Simulation summary

When monoclinic HfTi3O5 [Cm] is calculated with r2SCAN+U, the magnetic moment is 0.06 μB per atom.